Simulation summary

crystal	symmetry	functional	result
CsYbCoO3	Cmcm	r2SCAN+U	mean Bader charge (Cs) 0.84 e; mean Bader charge (Yb) 2.07 e; mean Bader charge (Co) 1.19 e; mean Bader charge (O) -1.37 e
γ-TeO<sub>2</sub>	#19	r²SCAN	mean Bader charge (Te) 2.44 e; mean Bader charge (O) -1.22 e
trigonal Ni<sub>7</sub>Ti<sub>5</sub>	#164	r²SCAN	mean Bader charge (Ti) 1.19 e; mean Bader charge (Ni) -0.85 e
rhombohedral InBiTl<sub>2</sub>I<sub>6</sub>	#146	r2SCAN+rVV10	mean Bader charge (Tl) 0.63 e; mean Bader charge (Bi) 1.16 e; mean Bader charge (In) 0.68 e; mean Bader charge (I) -0.52 e
tetragonal In<sub>4</sub>CuMg	#140	r²SCAN	mean Bader charge (Mg) 1.51 e; mean Bader charge (Cu) -0.72 e; mean Bader charge (In) -0.20 e
tetragonal Al<sub>3</sub>Os<sub>2</sub>	#139	r²SCAN	mean Bader charge (Os) -3.19 e; mean Bader charge (Al) 2.13 e
Co6Al5Ge	Cmmm	r²SCAN	mean Bader charge (Co) -1.66 e; mean Bader charge (Al) 2.02 e; mean Bader charge (Ge) -0.15 e
tetragonal CuPtPd	#107	r²SCAN	mean Bader charge (Pd) -0.06 e; mean Bader charge (Pt) -0.28 e; mean Bader charge (Cu) 0.34 e
monoclinic V<sub>2</sub>InTl<sub>3</sub>Cl<sub>9</sub>	#12	r2SCAN+U+rVV10	mean Bader charge (Tl) 0.80 e; mean Bader charge (In) 0.87 e; mean Bader charge (V) 1.62 e; mean Bader charge (Cl) -0.72 e
Rb2MnU2S6	C2/m	r2SCAN+rVV10	mean Bader charge (Rb) 0.82 e; mean Bader charge (Mn) 1.30 e; mean Bader charge (U) 2.09 e; mean Bader charge (S) -1.19 e
monoclinic Ni<sub>19</sub>Er<sub>3</sub>B<sub>10</sub>	#12	r²SCAN	mean Bader charge (Er) 1.67 e; mean Bader charge (Ni) -0.10 e; mean Bader charge (B) -0.32 e
Tm3FeSi3	C2/m	r²SCAN	mean Bader charge (Tm) 1.46 e; mean Bader charge (Fe) -0.38 e; mean Bader charge (Si) -1.34 e
hexagonal Zn<sub>6</sub>Zr<sub>2</sub>Hf	#191	r²SCAN	mean Bader charge (Hf) 1.38 e; mean Bader charge (Zr) 1.37 e; mean Bader charge (Zn) -0.69 e
trigonal ScMnAgBr<sub>6</sub>	#163	r2SCAN+U+rVV10	mean Bader charge (Ag) 0.58 e; mean Bader charge (Mn) 1.36 e; mean Bader charge (Sc) 1.92 e; mean Bader charge (Br) -0.64 e
hexagonal Rh<sub>4</sub>SrB	#191	r²SCAN	mean Bader charge (Sr) 1.37 e; mean Bader charge (Rh) -0.35 e; mean Bader charge (B) 0.04 e
orthorhombic Fe<sub>6</sub>V<sub>5</sub>Ti	#65	r²SCAN	mean Bader charge (Ti) 1.23 e; mean Bader charge (V) 0.79 e; mean Bader charge (Fe) -0.86 e